Simulation summary

Formula, Space group, Functional, Remark, Result
tetragonal SnHfY, P4/nmm, r2SCAN, the magnetic order is undecided, magnetic moment per atom 0.0 Bohr magnetons per atom
cubic NpBa6O8, Fm-3m, r2SCAN, -, formation energy -3.0 eV per atom